Computed values

With r²SCAN+rVV10//rev-vdW-DF2, we obtain for an adlayer of NH2 on Al-terminated Al3Ti(110) (1.4 nm² cell) (remark: not checked against measurements; the surface itself rearranges; may be far too high, as forms that rebuild the surface were set aside) a mean formation energy per adsorbate (12.9 per nm², against NH3(g) and H2(g)) of -0.73 eV and a mean formation energy per adsorbate (15.0 per nm², against NH3(g) and H2(g)) of -0.42 eV.
Calculations on a Zn atom (neighbours O at 1.89, 1.96 and 2.03 Å; nearest metal Zn at 2.86 Å; 1.92 Å from the defect) at an O vacancy (charge +1; the missing O was bonded to 1 Ga and 3 Zn; nearest metals Zn at 1.6 Å, Zn at 1.9 Å, Zn at 2.2 Å, Ga at 3.2 Å and Zn at 3.2 Å) in a-Ga-Zn-O (cation ratio Ga:Zn = 1:2) with HSE06 on r²SCAN geometries (remark: not checked against measurements; a learned potential made the glass; the isotropic part lacks core polarization; this form is never the stable one in HSE06) yield an isotropic ⁶⁷Zn hyperfine coupling of 162 MHz, a principal ⁶⁷Zn hyperfine value (smallest in size) of 152 MHz, a principal ⁶⁷Zn hyperfine value (middle in size) of 156 MHz and a principal ⁶⁷Zn hyperfine value (largest in size) of 179 MHz.